an N dangling bond (backed by two Ga and one Al) near the interface of Al2O3 on Al0.25Ga0.75N(0001), 1.1 Å into the Al0.25Ga0.75N from interface 2, the N face, (000-1), of Al0.25Ga0.75N against Al2O3, total charge 0, reaction: N• + H2 → N-H + H by r2SCAN+rVV10 (remark: one path at one site in one model; the start was held apart, and is no minimum; a doubtful saddle; no saddle lies above both ends; not checked against measurements) => forward barrier 0.00 eV
amorphous indium gallium oxide with an atomic In:Ga ratio of 3:1, In atom (bonded to 6 O; 2.76 Å from the defect) at an O vacancy holding two H (charge 0; as two H on metals; the missing O was bonded to 1 In and 2 Ga; nearest metals Ga at 1.9 Å, Ga at 2.0 Å, In at 2.3 Å, In at 3.2 Å and Ga at 3.2 Å) by LAK on r2SCAN geometries (remark: such values missed their lab check, which had only other elements; a learned potential made the glass) => quadrupole coupling C_Q of ¹¹⁵In -201 MHz
unpassivated silicon (100) in the p(2×2) tilted-dimer structure, C atom (bonded to 2 F and C, and to Si of the surface; one of 2 alike) of intact adsorbed hexafluorobutadiene, θ = 0.85 nm⁻² by HSE06 ΔSCF on r2SCAN+rVV10 geometries (remark: not checked against measurements) => core-level C 1s binding-energy shift (relative to C bonded to 2 F and C in gaseous C4F6) -3.09 eV
bare Mo(110), reaction Al(iBu)3 → C12H26Al* + H* (by C-H scission; Al(iBu)3 = triisobutylaluminium), 1.54 nm² cell, gas at 10 Pa by transition-state theory on optB88-vdW//r2SCAN+rVV10 (remark: r2SCAN+rVV10 missed its lab check on sticking probabilities; a lower path may exist; assumes that the H is carried off; with estimated vibrations) => log10 of the net rate per site in s⁻¹, ignoring competing reactions (150 °C) 4.3, log10 of the net rate per site in s⁻¹, ignoring competing reactions (250 °C) 4.2, log10 of the net rate per site in s⁻¹, ignoring competing reactions (350 °C) 4.2, log10 of the net rate per site in s⁻¹, ignoring competing reactions (450 °C) 4.1
gaseous CH2F, name: fluoromethyl radical by B2GP-PLYP-D3(BJ)//ωB97X-D3(BJ) => adiabatic ionization energy 9.02 eV, adiabatic electron affinity 0.09 eV
Hf-doped In$_{2}$O$_{3}$ (Ia-3, 6.25% of In sites substituted, 1.9×10²¹ cm⁻³), dopants: neutral and periodic, site neighbors: 6 O, lattice: undoped r2SCAN, site symmetry: 2, SOC: off by TASK on r2SCAN geometries (remark: not checked against measurements; another form is close in energy, and other methods may prefer it) => number of free electrons per dopant 1
an isolated pair of neutral Ir atoms, lowest electronic state found, the interaction energy over the bare nuclei's repulsion by scalar-relativistic r2SCAN (remark: not checked against measurements) => screening function (1 Å apart) 0.00360
In1 N1 (P6$_{3}$mc), growth-type intrinsic stacking fault (I1) on (0001), 2% in-plane biaxial tension (strain) by LDA on r2SCAN geometries => step in an electron's potential energy across the fault (going towards the cation face) -0.122 eV
amorphous In-Ga-Zn oxide (In:Ga:Zn = 1:1:2), O atom (bonded to 1 In and 2 Ga at 1.82 to 2.27 Å), defect-free, quenched sample 5 by LAK on r2SCAN geometries (remark: such values missed their lab check; a learned potential made the glass) => quadrupole coupling C_Q of ¹⁷O 3.72 MHz
single Mo adatom at a close-packed step of fcc Co(100) by transition-state theory on r2SCAN+rVV10 with RPBE's prefactor (remark: this method missed its lab check on barriers; the adatom is metastable, as it's lower once it enters or rearranges the surface) => rate per path of descending the step by a hop (25 °C) 210 s⁻¹, rate per path of descending the step by a hop (100 °C) 24000 s⁻¹, rate per path of descending the step by a hop (250 °C) 5.3e+06 s⁻¹, rate per path of descending the step by a hop (400 °C) 1.1e+08 s⁻¹
the aqueous cleavage of the Si-H bond of Si(SiH3)3-H (a cluster model of silicon) by HF with acetic acid, 3 further explicit waters, etchant at 1 mol/L, its parts already together, direct path with no adduct by ωB97M-V/SMD//B3LYP-D4 (remark: this method missed its lab check; the change with temperature is unreliable) => Gibbs energy barrier at 80 °C (largest rise from the reactants or any minimum reached first) 99.3 kJ/mol, log10 of the Eyring rate per bond in s⁻¹ (80 °C, 1 mol/L of preassociated etchant) -1.8
one Au atom on suspended single-layer 1H-WS$_{2}$ with a vacancy cluster of one W plus its six nearest-neighbour S atoms by r2SCAN+rVV10 (remark: not checked against measurements; the empty opening is metastable; the atom falls into the opening, which then holds it; leaving the opening costs more) => barrier to pass through the sheet from where it lands 0.00 eV